DFT results

## α-cristobalite SiO2(101) with 4.9 single silanols per nm², band of the O-H stretch of hydrogen-bonded OH bonded to Si (one mode per cell) at the reacting site after the step O-H* + Hf(OEt)4 → O-Hf(OEt)3* + EtOH, 1.6 nm² cell
PBEsol results
remark: such values missed their lab check in r2SCAN+rVV10; the product may have lower forms
harmonic wavenumber: 2787 cm^-1